| formula | space group | functional | result |
|---|---|---|---|
| orthorhombic La<sub>3</sub>Ge<sub>3</sub>Si<sub>2</sub> | #63 | r2SCAN meta-GGA | unscreened plasma energy of the conduction electrons 2.94 eV; lowest principal unscreened plasma frequency 2.03 eV; lowest volume plasmon energy E<sub>p</sub> 13.74 eV; negative of the ratio of the real to the imaginary part of the permittivity at 633 nm 0.21; solar absorptance of an opaque sample 42 %; luminous transmittance T<sub>lum</sub> for a 10 nm thin film 29 % |
| monoclinic YMg<sub>3</sub>Ag<sub>2</sub> | #12 | r2SCAN meta-GGA | unscreened plasma energy of the conduction electrons 4.39 eV; lowest principal unscreened plasma frequency 3.60 eV; lowest volume plasmon energy E<sub>p</sub> 10.97 eV; negative of the ratio of the real to the imaginary part of the permittivity at 633 nm 0.79; solar absorptance of an opaque sample 27 %; luminous transmittance T<sub>lum</sub> for a 10 nm thin film 28 % |
| rhombohedral Fe<sub>4</sub>CoGa<sub>2</sub> | #166 | r2SCAN meta-GGA | unscreened plasma energy of the conduction electrons 6.07 eV; lowest principal unscreened plasma frequency 5.63 eV; lowest volume plasmon energy E<sub>p</sub> 16.76 eV; negative of the ratio of the real to the imaginary part of the permittivity at 633 nm 0.20; solar absorptance of an opaque sample 39 %; luminous transmittance T<sub>lum</sub> for a 10 nm thin film 28 % |
| Ag3Al4 | I4mm | r2SCAN meta-GGA | unscreened plasma energy of the conduction electrons 7.54 eV; lowest principal unscreened plasma frequency 5.91 eV; lowest volume plasmon energy E<sub>p</sub> 13.06 eV; negative of the ratio of the real to the imaginary part of the permittivity at 633 nm 0.84; solar absorptance of an opaque sample 19 %; luminous transmittance T<sub>lum</sub> for a 10 nm thin film 13 % |
| tetragonal ErTiSi | #129 | r2SCAN meta-GGA | unscreened plasma energy of the conduction electrons 2.83 eV; lowest principal unscreened plasma frequency 1.75 eV; lowest volume plasmon energy E<sub>p</sub> 15.73 eV; solar absorptance of an opaque sample 51 %; luminous transmittance T<sub>lum</sub> for a 10 nm thin film 24 %; width of the hyperbolic region 0.00 eV |
| orthorhombic NbRhZn | #44 | r2SCAN meta-GGA | unscreened plasma energy of the conduction electrons 5.09 eV; lowest principal unscreened plasma frequency 3.56 eV; lowest volume plasmon energy E<sub>p</sub> 13.14 eV; solar absorptance of an opaque sample 41 %; luminous transmittance T<sub>lum</sub> for a 10 nm thin film 23 %; width of the hyperbolic region 0.00 eV |
| hexagonal VMoN<sub>2</sub> | #194 | r2SCAN meta-GGA | unscreened plasma energy of the conduction electrons 3.71 eV; lowest volume plasmon energy E<sub>p</sub> 15.13 eV; solar absorptance of an opaque sample 46 %; luminous transmittance T<sub>lum</sub> for a 10 nm thin film 30 %; average imaginary part of the interband relative permittivity (800–2500 nm) 32 |
| orthorhombic La<sub>4</sub>Rh<sub>8</sub>P<sub>9</sub> | #63 | r2SCAN meta-GGA | unscreened plasma energy of the conduction electrons 1.92 eV; lowest principal unscreened plasma frequency 1.30 eV; lowest volume plasmon energy E<sub>p</sub> 18.21 eV; solar absorptance of an opaque sample 50 %; luminous transmittance T<sub>lum</sub> for a 10 nm thin film 27 %; width of the hyperbolic region 0.00 eV |
| tetragonal SrZn<sub>3</sub>Al<sub>4</sub> | #123 | r2SCAN meta-GGA | unscreened plasma energy of the conduction electrons 5.62 eV; lowest principal unscreened plasma frequency 3.43 eV; lowest volume plasmon energy E<sub>p</sub> 12.78 eV; solar absorptance of an opaque sample 36 %; luminous transmittance T<sub>lum</sub> for a 10 nm thin film 16 %; width of the hyperbolic region 0.00 eV |
| Sr2Zn4Ga3Si | P-4m2 | r2SCAN meta-GGA | unscreened plasma energy of the conduction electrons 5.41 eV; lowest principal unscreened plasma frequency 4.03 eV; lowest volume plasmon energy E<sub>p</sub> 12.48 eV; negative of the ratio of the real to the imaginary part of the permittivity at 633 nm 0.08; solar absorptance of an opaque sample 37 %; luminous transmittance T<sub>lum</sub> for a 10 nm thin film 26 % |
| La2MgPt2 | P4/mbm | r2SCAN meta-GGA | unscreened plasma energy of the conduction electrons 3.65 eV; lowest volume plasmon energy E<sub>p</sub> 11.63 eV; negative of the ratio of the real to the imaginary part of the permittivity at 633 nm 0.43; solar absorptance of an opaque sample 44 %; luminous transmittance T<sub>lum</sub> for a 10 nm thin film 38 %; width of the hyperbolic region 0.00 eV |
| hexagonal Nb<sub>4</sub>SiC<sub>2</sub>S | #187 | r2SCAN meta-GGA | unscreened plasma energy of the conduction electrons 4.55 eV; lowest principal unscreened plasma frequency 4.24 eV; lowest volume plasmon energy E<sub>p</sub> 21.81 eV; negative of the ratio of the real to the imaginary part of the permittivity at 633 nm 0.26; solar absorptance of an opaque sample 39 %; luminous transmittance T<sub>lum</sub> for a 10 nm thin film 25 % |
| Sr3Pt4Al4 | I-43m | r2SCAN meta-GGA | unscreened plasma energy of the conduction electrons 3.22 eV; lowest volume plasmon energy E<sub>p</sub> 10.80 eV; negative of the ratio of the real to the imaginary part of the permittivity at 633 nm 0.00; solar absorptance of an opaque sample 41 %; luminous transmittance T<sub>lum</sub> for a 10 nm thin film 25 %; average imaginary part of the interband relative permittivity (800–2500 nm) 32 |
| monoclinic Sr<sub>2</sub>RhAg<sub>2</sub> | #12 | r2SCAN meta-GGA | unscreened plasma energy of the conduction electrons 3.00 eV; lowest principal unscreened plasma frequency 2.39 eV; lowest volume plasmon energy E<sub>p</sub> 7.35 eV; negative of the ratio of the real to the imaginary part of the permittivity at 633 nm 0.08; solar absorptance of an opaque sample 47 %; luminous transmittance T<sub>lum</sub> for a 10 nm thin film 35 % |
| orthorhombic CaIr<sub>2</sub>In<sub>5</sub> | #71 | r2SCAN meta-GGA | unscreened plasma energy of the conduction electrons 4.19 eV; lowest principal unscreened plasma frequency 3.76 eV; lowest volume plasmon energy E<sub>p</sub> 12.64 eV; negative of the ratio of the real to the imaginary part of the permittivity at 633 nm 0.09; solar absorptance of an opaque sample 41 %; luminous transmittance T<sub>lum</sub> for a 10 nm thin film 27 % |
| SrNiCuAl5 | Imm2 | r2SCAN meta-GGA | unscreened plasma energy of the conduction electrons 5.14 eV; lowest principal unscreened plasma frequency 4.60 eV; lowest volume plasmon energy E<sub>p</sub> 14.27 eV; solar absorptance of an opaque sample 40 %; luminous transmittance T<sub>lum</sub> for a 10 nm thin film 16 %; width of the hyperbolic region 0.00 eV |
| La3Ag3In8 | Immm | r2SCAN meta-GGA | unscreened plasma energy of the conduction electrons 2.35 eV; lowest principal unscreened plasma frequency 1.93 eV; lowest volume plasmon energy E<sub>p</sub> 11.33 eV; negative of the ratio of the real to the imaginary part of the permittivity at 633 nm 0.16; solar absorptance of an opaque sample 38 %; luminous transmittance T<sub>lum</sub> for a 10 nm thin film 19 % |
| tetragonal Pd<sub>2</sub>HfSb | #123 | r2SCAN meta-GGA | unscreened plasma energy of the conduction electrons 4.98 eV; lowest principal unscreened plasma frequency 2.79 eV; lowest volume plasmon energy E<sub>p</sub> 14.97 eV; solar absorptance of an opaque sample 44 %; luminous transmittance T<sub>lum</sub> for a 10 nm thin film 21 %; width of the hyperbolic region 0.15 eV |
| hexagonal Rh<sub>5</sub>B<sub>4</sub> | #194 | r2SCAN meta-GGA | unscreened plasma energy of the conduction electrons 3.73 eV; lowest principal unscreened plasma frequency 3.65 eV; lowest volume plasmon energy E<sub>p</sub> 10.53 eV; solar absorptance of an opaque sample 49 %; luminous transmittance T<sub>lum</sub> for a 10 nm thin film 29 %; width of the hyperbolic region 0.00 eV |
| La3BiN | P63/mmc | r²SCAN+rVV10 | unscreened plasma energy of the conduction electrons 2.95 eV; lowest principal unscreened plasma frequency 2.89 eV; lowest volume plasmon energy E<sub>p</sub> 12.38 eV; solar absorptance of an opaque sample 53 %; luminous transmittance T<sub>lum</sub> for a 10 nm thin film 48 %; width of the hyperbolic region 0.00 eV |
| orthorhombic Y<sub>5</sub>Pd<sub>2</sub>Te<sub>2</sub> | #64 | r²SCAN+rVV10 | unscreened plasma energy of the conduction electrons 1.99 eV; lowest principal unscreened plasma frequency 1.51 eV; lowest volume plasmon energy E<sub>p</sub> 14.27 eV; negative of the ratio of the real to the imaginary part of the permittivity at 633 nm 0.14; solar absorptance of an opaque sample 53 %; luminous transmittance T<sub>lum</sub> for a 10 nm thin film 52 % |
| orthorhombic Sc<sub>3</sub>RuC<sub>4</sub> | #71 | r2SCAN meta-GGA | unscreened plasma energy of the conduction electrons 2.96 eV; lowest principal unscreened plasma frequency 1.74 eV; lowest volume plasmon energy E<sub>p</sub> 10.85 eV; solar absorptance of an opaque sample 53 %; luminous transmittance T<sub>lum</sub> for a 10 nm thin film 28 %; width of the hyperbolic region 0.11 eV |
| tetragonal YRh<sub>2</sub>Au | #123 | r2SCAN meta-GGA | unscreened plasma energy of the conduction electrons 4.99 eV; lowest principal unscreened plasma frequency 4.82 eV; lowest volume plasmon energy E<sub>p</sub> 11.70 eV; solar absorptance of an opaque sample 43 %; luminous transmittance T<sub>lum</sub> for a 10 nm thin film 25 %; width of the hyperbolic region 0.00 eV |
| tetragonal CaY<sub>2</sub>Rh<sub>2</sub> | #127 | r2SCAN meta-GGA | unscreened plasma energy of the conduction electrons 2.92 eV; lowest principal unscreened plasma frequency 2.64 eV; lowest volume plasmon energy E<sub>p</sub> 9.97 eV; negative of the ratio of the real to the imaginary part of the permittivity at 633 nm 0.01; solar absorptance of an opaque sample 44 %; luminous transmittance T<sub>lum</sub> for a 10 nm thin film 29 % |
| orthorhombic Mg<sub>2</sub>Ag<sub>2</sub>Al | #71 | r2SCAN meta-GGA | unscreened plasma energy of the conduction electrons 6.62 eV; lowest principal unscreened plasma frequency 5.25 eV; lowest volume plasmon energy E<sub>p</sub> 10.42 eV; negative of the ratio of the real to the imaginary part of the permittivity at 633 nm 0.28; solar absorptance of an opaque sample 26 %; luminous transmittance T<sub>lum</sub> for a 10 nm thin film 20 % |
| cubic Co<sub>3</sub>Ge | #221 | r2SCAN meta-GGA | unscreened plasma energy of the conduction electrons 6.00 eV; lowest volume plasmon energy E<sub>p</sub> 18.59 eV; negative of the ratio of the real to the imaginary part of the permittivity at 633 nm 0.27; solar absorptance of an opaque sample 37 %; luminous transmittance T<sub>lum</sub> for a 10 nm thin film 25 %; average imaginary part of the interband relative permittivity (800–2500 nm) 27 |
| LuMg<sub>2</sub> Laves phase | - | r2SCAN meta-GGA | unscreened plasma energy of the conduction electrons 3.94 eV; lowest principal unscreened plasma frequency 3.86 eV; lowest volume plasmon energy E<sub>p</sub> 11.87 eV; negative of the ratio of the real to the imaginary part of the permittivity at 633 nm 0.70; solar absorptance of an opaque sample 29 %; luminous transmittance T<sub>lum</sub> for a 10 nm thin film 37 % |
| Sr2MgIr3As4 | P-4m2 | r2SCAN meta-GGA | unscreened plasma energy of the conduction electrons 4.09 eV; lowest principal unscreened plasma frequency 2.95 eV; lowest volume plasmon energy E<sub>p</sub> 16.76 eV; negative of the ratio of the real to the imaginary part of the permittivity at 633 nm 0.34; solar absorptance of an opaque sample 45 %; luminous transmittance T<sub>lum</sub> for a 10 nm thin film 50 % |
| hexagonal Hf<sub>6</sub>CuP<sub>2</sub> | #189 | r2SCAN meta-GGA | unscreened plasma energy of the conduction electrons 3.33 eV; lowest principal unscreened plasma frequency 2.37 eV; lowest volume plasmon energy E<sub>p</sub> 18.75 eV; solar absorptance of an opaque sample 46 %; luminous transmittance T<sub>lum</sub> for a 10 nm thin film 23 %; width of the hyperbolic region 0.00 eV |
| cubic LaYGa<sub>2</sub> | #225 | r2SCAN meta-GGA | unscreened plasma energy of the conduction electrons 4.10 eV; lowest volume plasmon energy E<sub>p</sub> 11.35 eV; interband transition threshold 0.36 eV; negative of the ratio of the real to the imaginary part of the permittivity at 633 nm 0.25; solar absorptance of an opaque sample 38 %; luminous transmittance T<sub>lum</sub> for a 10 nm thin film 17 % |
| Nb6MoRu | Pm-3 | r2SCAN meta-GGA | unscreened plasma energy of the conduction electrons 3.87 eV; lowest volume plasmon energy E<sub>p</sub> 10.62 eV; negative of the ratio of the real to the imaginary part of the permittivity at 633 nm 0.11; solar absorptance of an opaque sample 31 %; luminous transmittance T<sub>lum</sub> for a 10 nm thin film 11 %; average imaginary part of the interband relative permittivity (800–2500 nm) 70 |
| orthorhombic BaLaIn<sub>6</sub> | #25 | r2SCAN meta-GGA | unscreened plasma energy of the conduction electrons 3.58 eV; lowest principal unscreened plasma frequency 2.41 eV; lowest volume plasmon energy E<sub>p</sub> 10.83 eV; negative of the ratio of the real to the imaginary part of the permittivity at 633 nm 0.24; solar absorptance of an opaque sample 35 %; luminous transmittance T<sub>lum</sub> for a 10 nm thin film 20 % |